Computed values

Compound	Symmetry	Case	Theory	Result
AsGa4N2P	P3m1, No. 156	neutral Ga vacancy (V_Ga) (next to 3 N), 32-atom supercell, referenced to the pure elements	DFT-PBE	formation energy 2.97 eV
C2SiW(11-20)	R3m, No. 160	7.8 Å slab	DFT-PBE	surface energy 1.91 J/m2